Crystal  Case  Theory  Remark  Result
gaseous tert-butylamine (tBuNH2)  N atom (bonded to 2 H and C), gas phase, single molecule  HSE06 ΔSCF on r2SCAN+rVV10 geometries  -  N 1s binding energy (referenced to the vacuum level, calibrated to one measured line) 404.54 eV; N 1s binding energy shift relative to N bonded to 3 H in gas-phase NH₃ -0.98 eV
model 3 of the SiO₂/Si(001) interface  added N atom (bonded to 3 Si at 1.76 to 1.85 Å; 1.1 Å into the Si from the interface) at a Si dangling bond (backed by three Si, a centre of the Pb family) with N in place of the Si (charge 0; 1.1 Å into the Si from the interface) in a stack  r2SCAN ΔSCF on HSE06 geometries  atoms' shifts narrowly missed their lab check; one small model of the interface  EB(N 1s) relative to the Si VBM, calibrated with one experimental line 397.37 eV
bare, unpassivated (1̄11) surface of the monoclinic polymorph of HfO₂  N atom (in C9H17HfN2; bonded to 2 C and Hf, and to Hf of the surface; one of 2 alike) of the adsorbed product of the step HfCp(NMe2)3 → Hf(C5H5)(NMe2)2* + NMe2*, coverage = 0.76/nm2  PBEsol ΔSCF on r2SCAN+rVV10 geometries  its lab check passed, but had no case like this; the product may have lower forms  BE(N 1s) relative to E_vac of the surface prior to adsorption (single-line experimental calibration) 403.50 eV
pristine AlN (101̄0) facet  N atom (bonded to 3 H, and to Al of the surface; donating an H bond to N) of intact adsorbed NH3, coverage = 1.08/nm2  HSE06 ΔSCF on r2SCAN+rVV10 geometries  its lab check passed, but had no case like this  BE(N 1s) relative to E_vac of the surface prior to adsorption (single-line experimental calibration) 405.75 eV; N 1s relative binding energy (substrate line set to zero) 4.63 eV
clean α-Al₂O₃(0001) slab  N atom (in C2H6N; bonded to 2 C, and to Al of the surface) of reacted Ta(NMe2)5 (split into C8H24N4Ta (on Al and O) and C2H6N (on Al)), coverage = 0.73/nm2  HSE06 ΔSCF on r2SCAN+rVV10 geometries  its lab check passed, but had no case like this; other products may be lower  BE(N 1s) relative to E_vac of the surface prior to adsorption (single-line experimental calibration) 402.03 eV
Mo(110), with half a layer of O in threefold hollows (2×1)  N atom (bonded to 2 C) of intact adsorbed 1,2,4-triazole, coverage 0.89 per nm²  r2SCAN ΔSCF on r2SCAN+rVV10 geometries  its lab check passed, but had no case like this  N 1s core-level binding energy (CLBE, Fermi-level reference, aligned to one measured peak) 399.11 eV
pristine (001) facet of C54-type TiSi₂  N atom (bonded to 2 Si and 2 Ti of the surface) of adsorbed atomic N, coverage = 0.64/nm2  PBEsol ΔSCF on r2SCAN+rVV10 geometries  its lab check passed, but had no case like this; the thin slab distorts; the surface is metastable, as it has a lower form  N 1s core-level binding energy (CLBE, Fermi-level reference, aligned to one measured peak) 396.96 eV
bare TiN(100)  N atom (in C2H6N; bonded to 2 C, and to Ti of the surface) of the adsorbed product of the step SiMe2(NMe2)2 → SiMe2(NMe2)* + NMe2*, coverage 0.86 per nm²  r2SCAN ΔSCF on r2SCAN+rVV10 geometries  its lab check passed, but had no case like this; the product may have lower forms  N 1s core-level binding energy (CLBE, Fermi-level reference, aligned to one measured peak) 397.85 eV; N 1s relative binding energy (substrate line set to zero) 0.63 eV; N 1s CLS in the initial-state approximation, relative to the substrate peak -0.35 eV; relaxation contribution to the N 1s chemical shift with respect to the substrate peak 0.98 eV
pristine Ru(0001)  N atom (bonded to H and 2 Si) of intact adsorbed SiMe3(NHSiMe3), coverage = 0.99/nm2  PBEsol ΔSCF on r2SCAN+rVV10 geometries  its lab check passed, but had no case like this; at best metastable, as a reacted form is lower  N 1s core-level binding energy (CLBE, Fermi-level reference, aligned to one measured peak) 397.40 eV
non-crystalline InGaZnO₄ carrying 6.9 OH per nm² of surface  N atom (bonded to 2 C, and to Zn of the surface) of intact adsorbed pyridine, coverage = 0.86/nm2  HSE06 ΔSCF on r2SCAN+rVV10 geometries  its lab check passed, but had no case like this; one small patch, and a learned potential made the glass; the surface is metastable, as it has a lower form; a bond of the surface opens  BE(N 1s) relative to E_vac of the surface prior to adsorption (single-line experimental calibration) 404.77 eV
pristine RuAl (110) facet  N atom (in C6H18N3Si; bonded to 2 C and Si; N-C 1.42 to 1.46 Å, N-Si 1.81 Å) of reacted SiH(NMe2)3 (split into C6H18N3Si (on Ru) and H (on Ru)), coverage = 1.00/nm2  RPBE ΔSCF on r2SCAN+rVV10 geometries  its lab check passed, but had no case like this; other products may be lower  N 1s core-level binding energy (CLBE, Fermi-level reference, aligned to one measured peak) 398.15 eV
dried amorphous SiO2, with strained, exposed Si and 1.4 free OH per nm²  N atom (bonded to 2 C and Hf; accepting an H bond from O) of intact adsorbed Hf(NEtMe)4, coverage 0.69 per nm²  HSE06 ΔSCF on r2SCAN+rVV10 geometries  its lab check passed, but had no case like this; one small patch, and a learned potential made the glass; the surface is metastable, as it has a lower form; at best metastable, as a reacted form is lower  BE(N 1s) relative to E_vac of the surface prior to adsorption (single-line experimental calibration) 403.55 eV
GaN(101̄0) with one NH₂ adsorbed at each top-layer Ga site and one H at each top-layer N site  surface N atom (bonded to 2 H and Ga; accepting 2 H bonds from N, donating an H bond to N; level with the surface's top heavy atom; one of 6 alike)  PBEsol ΔSCF on r2SCAN+rVV10 geometries  its lab check passed, but had no case like this  N 1s binding energy (referenced to the vacuum level, calibrated to one measured line) 401.98 eV; N 1s relative binding energy (substrate line set to zero) 0.75 eV
Si₃N₄ (amorphous, 4.3 NH₂ + 4.3 NH per nm²)  N atom (bonded to 3 H, and to Si of the surface; donating an H bond to N) of intact adsorbed NH3, coverage = 0.86/nm2  r2SCAN ΔSCF on r2SCAN+rVV10 geometries  its lab check passed, but had no case like this; one small patch, and a learned potential made the glass; the surface is metastable, as it has a lower form  BE(N 1s) relative to E_vac of the surface prior to adsorption (single-line experimental calibration) 404.62 eV; N 1s relative binding energy (substrate line set to zero) 3.60 eV; N 1s CLS in the initial-state approximation, relative to the substrate peak 2.41 eV; relaxation contribution to the N 1s chemical shift with respect to the substrate peak 1.19 eV
bare InP(110)  N atom (in C2H6N; bonded to 2 C, and to In of the surface) of the adsorbed product of the step SiMe3(NMe2) → SiMe3* + NMe2*, coverage 0.68 per nm²  PBEsol ΔSCF on r2SCAN+rVV10 geometries  its lab check passed, but had no case like this; the product may have lower forms  BE(N 1s) relative to E_vac of the surface prior to adsorption (single-line experimental calibration) 401.90 eV
amorphous HfO₂ on an amorphous In₃GaZn₂O₈ substrate  added N atom (bonded to 1 H at 1.01 Å, 1 O at 1.43 Å, 1 Zn at 1.94 Å and 1 In at 2.12 Å; 2.0 Å into the amorphous In3GaZn2O8 from the interface) at N on O's site with added H (charge +2; 1.6 Å into the amorphous In3GaZn2O8 from the interface) in a stack  PBEsol ΔSCF on HSE06 geometries  atoms' shifts narrowly missed their lab check; one small model of the interface; includes a wider rearrangement of the stack; a lower structure may be missing  EB(N 1s) with respect to the VBM of a-In₃GaZn₂O₈, calibrated with a single experimental peak 398.14 eV
hydroxylated monoclinic ZrO2(-111), with 4.5 bridging OH per nm²  N atom (in C6H18HfN3; bonded to 2 C and Hf) of the adsorbed product of the step O-H* + Hf(NMe2)4 → O-Hf(NMe2)3* + HNMe2, coverage 0.75 per nm²  r2SCAN ΔSCF on r2SCAN+rVV10 geometries  its lab check passed, but had no case like this; the product may have lower forms  BE(N 1s) relative to E_vac of the surface prior to adsorption (single-line experimental calibration) 402.24 eV
pristine NiAl (110) facet  N atom (bonded to H and 2 C, and to Al of the surface) of intact adsorbed HNEt2, coverage = 1.08/nm2  PBEsol ΔSCF on r2SCAN+rVV10 geometries  its lab check passed, but had no case like this  N 1s core-level binding energy (CLBE, Fermi-level reference, aligned to one measured peak) 400.03 eV
pristine W(110)  N atom (bonded to H and 2 C, and to W of the surface) of intact adsorbed imidazole, coverage = 0.88/nm2  PBEsol ΔSCF on r2SCAN+rVV10 geometries  its lab check passed, but had no case like this  N 1s core-level binding energy (CLBE, Fermi-level reference, aligned to one measured peak) 399.96 eV
HfO₂/SiO₂/Si(001) structure with nitridation of the SiO₂ layer  N atom (bonded to 1 Si at 1.73 Å and 3 Hf at 2.23 to 2.42 Å; 0.3 Å into the amorphous HfO2 from the SiO2/HfO2 interface nearest the channel's upper face) in a stack  HSE06 ΔSCF  atoms' shifts narrowly missed their lab check; one small model of the interface  EB(N 1s) relative to the Si VBM, calibrated with one experimental line 396.32 eV
pristine Ir(111)  N atom (bonded to H, C and N) of intact adsorbed benzotriazole, coverage = 0.98/nm2  RPBE ΔSCF on r2SCAN+rVV10 geometries  its lab check passed, but had no case like this  N 1s core-level binding energy (CLBE, Fermi-level reference, aligned to one measured peak) 399.56 eV
gaseous tetrakis(ethylmethylamido)tin (Sn(NEtMe)4)  N atom (bonded to 2 C and Sn; one of 4 alike), gas phase, single molecule  r2SCAN ΔSCF on r2SCAN+rVV10 geometries  -  N 1s binding energy (referenced to the vacuum level, calibrated to one measured line) 403.12 eV; N 1s binding energy shift relative to N bonded to 3 H in gas-phase NH₃ -2.40 eV; initial-state contribution to the N 1s core-level shift relative to N bonded to 3 H in gas-phase NH₃ -0.01 eV; final-state component ΔE_final of the N 1s shift from N bonded to 3 H in NH₃ gas -2.39 eV
unpassivated silicon (100) in the p(2×2) tilted-dimer structure  N atom (bonded to 2 C, and to Si of the surface) of intact adsorbed pyridine, coverage = 0.85/nm2  PBEsol ΔSCF on r2SCAN+rVV10 geometries  less sure, as electrons probably drifted into a level that the hole pulls down  BE(N 1s) relative to E_vac of the surface prior to adsorption (single-line experimental calibration) 405.34 eV
pristine Rh(111)  N atom (in C6H18N3Sn; bonded to 2 C and Sn, and to Rh of the surface; one of 2 alike) of reacted Sn(NMe2)4 (split into C6H18N3Sn (on Rh) and C2H6N (on Rh)), coverage = 1.01/nm2  RPBE ΔSCF on r2SCAN+rVV10 geometries  its lab check passed, but had no case like this; other products may be lower  N 1s core-level binding energy (CLBE, Fermi-level reference, aligned to one measured peak) 398.36 eV